| Crystal | Case | Theory | Number of surviving Hf vacancies | Number of surviving O vacancies | Total number of atoms left in interstitial, off-lattice or antisite positions | Number of atoms that replaced another atom of the same element | Final PKA displacement [angstrom] |
|---|---|---|---|---|---|---|---|
| HfO2 | recoiling O atom, monoclinic baddeleyite structure, axes a < b < c, β = 99°, bonded to 3 Hf, 192-atom cell at 0 K, kicked along [1 -0.98 0.34], 17° from pointing at a bonded neighbour, on a line that passes 0.6 Å from the Hf atom 2.0 Å ahead, one trajectory after a recoil of 42.8 eV | r2SCAN molecular dynamics | 0.00 | 1 | 2 | 0.00 | 5.3 |